O vacancy with 2 added H atoms near the amorphous Al2O3/amorphous InGaZnO4 interface, in the amorphous Al2O3, 1.4 Å away from interface 2 | r²SCAN (remark: one site in one model; a nearby site is lower; a lower state of another sort isn't counted; a lower structure may be missing; not checked against measurements) | energy required to remove 2 H as free atoms, with the charge staying at +2 5.52 eV
O vacancy with 2 added H atoms near the amorphous SiO2/amorphous InGaZnO4 interface, in the amorphous InGaZnO4, 1.3 Å away from interface 1 | HSE06 (remark: one site in one model; a lower structure may be missing; the passivant doesn't stay bonded at the defect; includes a wider rearrangement of the stack; an unsure charge correction; not checked against measurements) | passivation energy gain relative to 2 free H atoms (positive = bound), for the Fermi level at EV in a-InGaZnO4 10.66 eV | total energy gain from adding 2 free H atoms, with the Fermi level in the middle of the gap of amorphous InGaZnO4 8.04 eV
O vacancy with 2 added H atoms near the amorphous HfO2/amorphous InGaZn4O7 interface, in the amorphous InGaZn4O7, 6.7 Å away from interface 1 | HISS (remark: one site in one model; a lower structure may be missing; the passivant doesn't stay bonded at the defect; includes a wider rearrangement of the stack; not checked against measurements) | passivation energy gain relative to 2 free H atoms (positive = bound), for the Fermi level at EV in a-InGaZn4O7 10.43 eV | total energy gain from adding 2 free H atoms, with the Fermi level in the middle of the gap of amorphous InGaZn4O7 7.04 eV
an O vacancy with added 2 H near the interface of amorphous HfO2 on amorphous InGa3Zn2O8, 0.2 Å into the amorphous HfO2 from interface 1 | HSE06 (remark: one site in one model; includes a wider rearrangement of the stack; a lower structure may be missing; not checked against measurements) | energy required to remove 2 H as free atoms, with the charge staying at +2 4.11 eV